formula; system; functional; remark; Bader charge of C (ground state) [e]; Bader charge of C (with the core hole, counting its charge) [e]; adsorbate's gain of Bader electrons with the core hole (which overstates the charge transfer)
adsorbate-free Rh (111) facet; C atom (bonded to H and 2 C, and to 2 Rh of the surface) of intact adsorbed Ru(EtCp)2, coverage 1.01 per nm²; r2SCAN on r2SCAN+rVV10 geometries; partly dissociated, with a bond stretched by over 18%; -0.23; -1.15; 0.91